DFT results

PBEsol + dilute-defect thermodynamics predicts that TiSi (Pnma) (0.2 at.% excess Si) (remark: the same calculation in r2SCAN missed its lab check on diffusion in compounds; a lower path may exist) has an effective activation energy for diffusion along c via the Si antisite-vacancy pair at 300 °C (formation + migration) of 3.37 eV and an effective activation energy for diffusion along c via the Ti antisite-vacancy pair at 300 °C (formation + migration) of 12.90 eV.
RPBE + dilute-defect thermodynamics predicts that RhSi (#198) (0.2 at.% Rh-rich) (remark: the same calculation in r2SCAN missed its lab check on diffusion in compounds; a lower path may exist) has an effective activation energy for diffusion via the Si antisite-vacancy pair at 300 °C (formation + migration) of 9.92 eV and a Q_eff for diffusion via divacancies at 300 °C, E_f + Em of 3.06 eV.
r2SCAN + dilute-defect thermodynamics gives W5Si3 (I4/mcm) (0.2 at.% excess W) (remark: this method missed its lab check on diffusion in compounds; a lower path may exist) an effective activation energy for diffusion along c via the Si antisite-vacancy pair at 300 °C (formation + migration) of 6.63 eV, an effective activation energy for diffusion along c via the W antisite-vacancy pair at 300 °C (formation + migration) of 3.98 eV and a Q_eff (W interstitial, ∥ c, 300 °C), formation plus migration of 7.47 eV.
r2SCAN + dilute-defect thermodynamics predicts that HfSi (#62) (0.2 at.% Hf-rich) (remark: this method missed its lab check on diffusion in compounds; a lower path may exist) has a Q_eff ∥ b (300 °C, Si antisite-vacancy pair, formation + migration) of 14.43 eV and an Ea^eff (Hf_i, b axis, 300 °C), formation + migration of 7.74 eV.